First-principles data

Calculations on La2Pd2Zn3 (C2/m) with DFT-r2SCAN yield a La 5d partial density of states at the Fermi level per eV per La atom of 1.02, a La 4f partial density of states at the Fermi level per eV per La atom of 0.10, a Pd 4d partial density of states at the Fermi level per eV per Pd atom of 0.14 and a Zn 3d partial density of states at the Fermi level per eV per Zn atom of 0.008.

With DFT-r2SCAN, we obtain for FeCo2Pt5 (Pbam) a Fe 3d partial density of states at the Fermi level per eV per Fe atom of 0.67, a Co 3d partial density of states at the Fermi level per eV per Co atom of 0.71 and a Pt 5d partial density of states at the Fermi level per eV per Pt atom of 0.42.

With DFT-r2SCAN, we obtain for CaMn4S8 (R-3m) a Ca 3d partial density of states at the Fermi level per eV per Ca atom of 0.11, a Mn 3d partial density of states at the Fermi level per eV per Mn atom of 0.46 and a S 3p partial density of states at the Fermi level per eV per S atom of 0.30.

With DFT-r2SCAN, we obtain for Zr5TiAl3 (P63/mcm) a Zr 4d partial density of states at the Fermi level per eV per Zr atom of 1.02, a Ti 3d partial density of states at the Fermi level per eV per Ti atom of 0.60 and an Al 3p partial density of states at the Fermi level per eV per Al atom of 0.21.

With DFT-r2SCAN, we obtain for Fe5Ge3 (Cmcm) a Fe 3d partial density of states at the Fermi level per eV per Fe atom of 0.70, a Ge 4s partial density of states at the Fermi level per eV per Ge atom of 0.022 and a Ge 4p partial density of states at the Fermi level per eV per Ge atom of 0.15.

Calculations on La3CO2 (Fddd) with DFT-r2SCAN yield a La 5d partial density of states at the Fermi level per eV per La atom of 0.37, a La 4f partial density of states at the Fermi level per eV per La atom of 0.056, a C 2p partial density of states at the Fermi level per eV per C atom of 0.082 and an O 2p partial density of states at the Fermi level per eV per O atom of 0.030.

With DFT-r2SCAN, we obtain for Y2PtAuGa4 (Amm2) an Y 4d partial density of states at the Fermi level per eV per Y atom of 0.43, a Pt 5d partial density of states at the Fermi level per eV per Pt atom of 0.13, an Au 5d partial density of states at the Fermi level per eV per Au atom of 0.063, a Ga 4s partial density of states at the Fermi level per eV per Ga atom of 0.018 and a Ga 4p partial density of states at the Fermi level per eV per Ga atom of 0.15.

Calculations on Sc5Re2C7 (Cmmm) with DFT-r2SCAN yield a Sc 3d partial density of states at the Fermi level per eV per Sc atom of 0.21, a Re 5d partial density of states at the Fermi level per eV per Re atom of 0.37 and a C 2p partial density of states at the Fermi level per eV per C atom of 0.084.